Within r2SCAN+rVV10, a neutral Zn vacancy (VZn) in Cd₃Zn₂S₃Te₂ (#119) (relative to the pure elements, supercell of 30 atoms) is found to have a defect formation energy of 2.87 eV. Within PET-OMat-S (machine-learned potential), neutral antisite Ni on the Pd sublattice (NiPd) in hafnium palladium nickel silicide (Hf₂PdNiSi₄) (#6) (relative to the pure elements, supercell of 32 atoms) is found to have a defect formation energy of 0.25 eV. A neutral H vacancy (VH) in Ba₈Sb₄OH₂ (#139) (relative to the pure elements, supercell of 30 atoms) was studied in SevenNet-0 (machine-learned potential), where its defect formation energy equals 0.63 eV. Within DFT-HSE06, a neutral Cu vacancy (VCu) in Mg₂NiCu₃ intermetallic (#166) (relative to the pure elements, supercell of 24 atoms) (remark: doubtful: it includes the strain energy of another functional's geometry) is found to have a defect formation energy of 1.04 eV. A neutral Se vacancy (VSe) (site 3 of 5) in Cd₃Zn₃SSe₅ (#156) (relative to the pure elements, supercell of 36 atoms) was studied in DFT-HSE06 (remark: doubtful: it includes the strain energy of another functional's geometry), where its defect formation energy equals 2.54 eV. A neutral Zn-on-Ca antisite (9-fold site) in Ca3Ni2Zn2Sb4 (P-3m1) (33-atom cell, from the pure elements) was studied in PET-OMat-S (machine-learned potential), where its defect formation energy equals 2.36 eV. A neutral Ge vacancy (VGe) in strontium aluminum tin germanide (Sr₃Al₂SnGe) (#44) (relative to the pure elements, supercell of 35 atoms) was studied in PET-OMat-S (machine-learned potential), where its defect formation energy equals 2.34 eV. Within DFT-PBEsol, a neutral Cu vacancy (VCu) in barium copper nitride (Ba₂CuN₂) (#139) (relative to the pure elements, supercell of 25 atoms) is found to have a defect formation energy of 2.65 eV. Within DFT-r2SCAN, a neutral N vacancy (VN) (site 3 of 4) in zirconium titanium nitride (Zr₇TiN₈) (#123) (relative to the pure elements, supercell of 32 atoms) is found to have a defect formation energy of 3.34 eV. Within DFT-r2SCAN, the neutral In self-interstitial (Inᵢ) in copper indium aluminum oxide (Cu₂InAlO₄) (#51) (relative to the pure elements, supercell of 32 atoms) is found to have a defect formation energy of 3.57 eV. Within r2SCAN+rVV10, the neutral Pd self-interstitial (Pdᵢ) in Y₃RhPd₂InSn₂ (#8) (relative to the pure elements, supercell of 27 atoms) (remark: doubtful: it includes the strain energy of another functional's geometry) is found to have a defect formation energy of 1.42 eV. A neutral Ag vacancy (next to 8 Ag and 4 Pd) in Pd2Ag5 (P-1) (28-atom cell, Ag-rich) was studied in DFT-PBEsol, where its defect formation energy equals 1.28 eV. A neutral Si vacancy (VSi) (next to 3 C and 1 Ge) in Si₃C₂Ge (#21) (relative to the pure elements, supercell of 24 atoms) was studied in PET-MAD-S 1.6 (machine-learned potential) (remark: doubtful: a label or description may not fit the structure that was computed), where its defect formation energy equals 1.48 eV. Within optPBE-vdW, a neutral Sb vacancy (VSb) (site 5 of 7) in In₇GaAsSb₇ (#8) (relative to the pure elements, supercell of 48 atoms) (remark: doubtful: it includes the strain energy of another functional's geometry) is found to have a defect formation energy of 1.04 eV. A neutral Zn vacancy (site 3 of 3) in Y6Zn5Al (Cmmm) (36-atom cell, from the pure elements) was studied in DFT-HSE06 (remark: doubtful: it includes the strain energy of another functional's geometry), where its defect formation energy equals 1.50 eV. Within r2SCAN+SOC, a neutral In vacancy in MgLaZnIn2 (I-4m2) (25-atom cell, from the pure elements) (remark: doubtful: it includes the strain energy of another functional's geometry) is found to have a defect formation energy of 1.06 eV.